According to hybrid DFT (HSE06), a (110) film of PtFeSc2 (≈11 Å thick, Fe → Ru substitution at the outermost Fe sites) has a calculated energy band gap of 0.00 eV. According to vdW-DF2, Ga4Se3S (space group Cm) has a calculated energy band gap of 0.82 eV. According to hybrid DFT (HSE06), the W5V2 (001) surface (space group C2/m) (20.6 Å slab) has a calculated energy band gap of 0.00 eV. At the HISS+SOC level, the (11-20) surface of PbVAsO6 (space group P312) (7.5 Å film) shows a calculated energy band gap of 3.68 eV. At the DFT (r2SCAN) level, BaGeAsP (space group I212121) shows a calculated energy band gap of 0.57 eV. At the HSE06+D3(BJ) level, a sheet of VHfS2Se2 (space group C2/m) (layer number N = 1) shows a calculated energy band gap of 0.00 eV. According to DFT (PBEsol), Sn3Te (space group P4/mmm) has a calculated energy band gap of 0.00 eV. At the DFT (LDA) level, CoFeTaTi (space group F-43m) shows a calculated energy band gap of 0.00 eV. According to hybrid DFT (HSE06), the ZnMgSe2 (100) surface (space group Pna21) (10.6 Å slab) has a calculated energy band gap of 3.18 eV. According to HSEsol, the (110) surface of Ir4Zn5 (space group I4/mmm) (22.5 Å film) has a calculated energy band gap of 0.00 eV. According to hybrid DFT (HSE06), the GaIrSrBa (11-20) surface (space group R3m) (4.3 Å slab) has a calculated energy band gap of 0.00 eV. At the hybrid DFT (HSE06) level, the Rh4Ir5 (010) surface (space group Immm) (8.1 Å slab) shows a calculated energy band gap of 0.00 eV.